- orthorhombic CuLaCaSeS$_{2}$ in Cmcm, orthorhombic: DFT (r2SCAN) computed smallest direct gap 1.58 eV
- tetragonal SnMgAg$_{2}$Se$_{4}$ in I$\bar{4}$, tetragonal: hybrid DFT (HSE06) computed smallest direct gap 1.31 eV, computed fundamental gap including spin–orbit effects 1.25 eV, computed direct band gap with SOC 1.25 eV
- triclinic C$_{10}$H$_{9}$N$_{3}$O$_{3}$ in P$\bar{1}$, triclinic: hybrid DFT (HSE06) computed smallest direct gap 4.03 eV, computed fundamental gap including spin–orbit effects 4.01 eV
- Al5As3Se3 in Pmm2: hybrid DFT (HSE06) computed smallest direct gap 2.07 eV, computed fundamental gap including spin–orbit effects 2.06 eV
- monoclinic C$_{10}$H$_{10}$MnN$_{4}$O$_{10}$ in P2$_{1}$/c, monoclinic: hybrid DFT (HSE06) computed smallest direct gap 3.41 eV
- monoclinic Rb$_{3}$GeSe$_{3}$ in C2/m, monoclinic: hybrid DFT (HSE06) computed smallest direct gap 2.80 eV, computed fundamental gap including spin–orbit effects 2.70 eV
- C12H21NO2 in P-1: r2SCAN+rVV10 computed smallest direct gap 2.96 eV
- MgTa2(P2O7)3 in P21/c: DFT (r2SCAN) computed smallest direct gap 4.19 eV, computed fundamental gap including spin–orbit effects 4.05 eV